DFT results

We ran PBE0-D3(BJ)//ωB97X-D3(BJ) on gaseous SnH⁻ (triplet, anion of: tin monohydride) (remark: the singlet is spin-contaminated, so the true gap is probably about twice this) and found that its E(singlet) − E(triplet) is 0.22 eV.

When gaseous NbF2⁻ (triplet, anion of: niobium difluoride) is calculated with PBE0-D3(BJ)//ωB97X-D3(BJ) (remark: the singlet is spin-contaminated, so the true gap is probably about twice this), the E(singlet) − E(triplet) is 0.23 eV.

We ran ωB97M-V//ωB97X-D3(BJ) on gaseous Mo(EtCp)2H⁺ (triplet, cation of: bis(ethylcyclopentadienyl)hydridomolybdenum) (remark: a ground state's spin is unsure) and found that its E(singlet) − E(triplet) is 0.02 eV.

When gaseous Mo(NtBu)2H⁻ (triplet, anion of: bis(tert-butylimido)hydridomolybdenum) is calculated with PBE0-D3(BJ)//ωB97X-D3(BJ) (remark: the singlet is spin-contaminated, so the true gap may differ much; a ground state's spin is unsure), the E(singlet) − E(triplet) is 0.18 eV.